Calculated properties

Si vacancy near the interface of nitrided SiO$_{2}$ on the polar faces of 4H-SiC, 3.8 Å into the 4H-SiC from interface 2, the C face, (000-1), of 4H-SiC against nitrided SiO2, at a site bonded to 4 C by HSE06 (remark: one site in one model; a metastable level; the defect moves or rebonds away from this site; its rebonding leaves an atom further out short of a bond; this method missed its lab check) -> vertical level above valence band of 4H-SiC (charge +1 to 0) 2.78 eV, relaxation energy after the vertical transition (charge +1 to 0) 0.58 eV, vertical level above valence band of 4H-SiC (charge 0 to +1) 1.41 eV, relaxation energy after the vertical transition (charge 0 to +1) 0.79 eV, mass-weighted displacement ΔQ between the charge states (+1/0) 2.5 amu^½ Å